According to r²SCAN+rVV10//rev-vdW-DF2, the reaction 5 MoCl4(g) + 29/3 SiH3CH3(g) → Mo5Si3(s) + 20/3 SiCl3CH3(g) + 13 H2(g) + 3 CH4(g) (remark: this method missed its lab check, putting depositions too far uphill) has an electronic reaction energy of -18.78 eV, a reaction free energy with each gas at 1 bar (200 °C) of -21.52 eV, a reaction free energy with each gas at 1 bar (300 °C) of -22.05 eV and a reaction free energy with each gas at 1 bar (400 °C) of -22.60 eV. At the r²SCAN+rVV10//rev-vdW-DF2 level, the reaction NiCp2(g) → Ni(s) + 15/2 C(s) + 5/2 CH4(g) (remark: this method missed its lab check, putting depositions too far uphill) shows an electronic reaction energy of -5.37 eV, a reaction free energy with each gas at 1 bar (200 °C) of -6.02 eV, a reaction free energy with each gas at 1 bar (300 °C) of -6.15 eV and a reaction free energy with each gas at 1 bar (400 °C) of -6.26 eV. According to optB88-vdW//rev-vdW-DF2, the reaction Ni(CH2CHCH2)Cp(g) + 16 H2O(g) → Ni(s) + 8 CO2(g) + 21 H2(g) (remark: this method missed its lab check, putting depositions too far uphill) has an electronic reaction energy of 5.17 eV, a reaction free energy with each gas at 1 bar (200 °C) of -4.34 eV, a reaction free energy with each gas at 1 bar (300 °C) of -5.57 eV and a reaction free energy with each gas at 1 bar (400 °C) of -6.85 eV. According to optB88-vdW//rev-vdW-DF2, the reaction 2 NiCp2(g) + 3 AlI3(g) + 13/2 H2(g) → Ni2Al3(s) + 4 CpH(g) + 9 HI(g) (remark: this method missed its lab check, putting depositions too far uphill) has an electronic reaction energy of 3.78 eV, a reaction free energy with each gas at 1 bar (200 °C) of 2.70 eV, a reaction free energy with each gas at 1 bar (300 °C) of 2.45 eV and a reaction free energy with each gas at 1 bar (400 °C) of 2.23 eV. At the RPBE//rev-vdW-DF2 level, the reaction MoCp2Cl2(g) + 10/9 O3(g) → Mo(s) + 4/3 CpH(g) + 10/3 CO(g) + 2 HCl(g) (remark: this method missed its lab check, putting depositions too far uphill) shows an electronic reaction energy of -4.34 eV, a reaction free energy with each gas at 1 bar (200 °C) of -8.25 eV, a reaction free energy with each gas at 1 bar (300 °C) of -8.97 eV and a reaction free energy with each gas at 1 bar (400 °C) of -9.69 eV. At the RPBE//rev-vdW-DF2 level, the reaction Mo((CH3)3CN)2(N(CH3)2)2(g) + Si2H6(g) → MoSi2(s) + 2 (CH3)3CNH2(g) + 2 CH3NCH2(g) + 2 H2(g) (remark: this method missed its lab check, putting depositions too far uphill) shows an electronic reaction energy of -1.21 eV, a reaction free energy with each gas at 1 bar (200 °C) of -3.70 eV, a reaction free energy with each gas at 1 bar (300 °C) of -4.21 eV and a reaction free energy with each gas at 1 bar (400 °C) of -4.71 eV. At the rev-vdW-DF2 level, the reaction HfCpCl3(g) + (CH3)3CNH2(g) → HfN(s) + CH3C(CH2)CH3(g) + 5/2 C2H2(g) + 3 HCl(g) (remark: this method missed its lab check, putting depositions too far uphill) shows an electronic reaction energy of 8.67 eV, a reaction free energy with each gas at 1 bar (200 °C) of 4.84 eV, a reaction free energy with each gas at 1 bar (300 °C) of 4.17 eV and a reaction free energy with each gas at 1 bar (400 °C) of 3.50 eV. At the RPBE//rev-vdW-DF2 level, the reaction Cu(acac)2(g) + 2/3 CH3CH(CH3)OH(g) → Cu(s) + 2 CH3C(CH3)O(g) + 2 CH2CO(g) + C2H2(g) + 2/3 H2O(g) (acac: acetylacetonate) (remark: this method missed its lab check, putting depositions too far uphill) shows an electronic reaction energy of 3.66 eV, a reaction free energy with each gas at 1 bar (200 °C) of -0.08 eV, a reaction free energy with each gas at 1 bar (300 °C) of -0.77 eV and a reaction free energy with each gas at 1 bar (400 °C) of -1.45 eV.